Computed values

With PBEsol (partly with r2SCAN force constants) + T-matrix and Boltzmann transport, we obtain for the point defect Si$_{Be}$ in α-BeO (direction-averaged, at a neutral defect density of 1e20 cm^-3) (remark: the same calculation in r2SCAN missed its lab check; rough, as a distortion around the defect is nearly unstable) a lattice thermal conductivity at 300 K (free paths limited by boundaries to 20 nm) of 39.7 W/(m K), a lattice thermal conductivity at 300 K (free paths limited by boundaries to 100 nm) of 74.8 W/(m K) and a lattice thermal conductivity at 300 K (free paths limited by boundaries to 1000 nm) of 102 W/(m K).
With HSE06 ΔSCF on r2SCAN+rVV10 geometries, we obtain for a C atom (bonded to 3 H and N; one of 2 alike) of intact adsorbed SiMe3(NMe2) on hydroxyl-covered monoclinic HfO$_2$($\bar{1}$11) with OH densities of 2.3 nm⁻² (terminal) and 2.3 nm⁻² (bridging) (θ = 0.76 nm⁻²) (remark: its lab check passed, but had no case like this) a core-level C 1s binding energy (from the vacuum level of the adsorbate-free surface, calibrated to one measured line) of 290.52 eV.
With ωB97M-V without VV10//ωB97X-D3(BJ), we obtain for gaseous HSO2 (name: hydridodioxosulfur) (remark: not checked against measurements) a mean static electronic polarizability of 4.36 Å³.
With scalar-relativistic LDA, we obtain for an isolated pair of neutral Ni atoms (lowest electronic state found, head-on collision, by centre-of-mass energy) (remark: not checked against measurements) a distance of closest approach (at 1000 eV) of 0.526 Å and a distance of closest approach (at 3000 eV) of 0.3765 Å.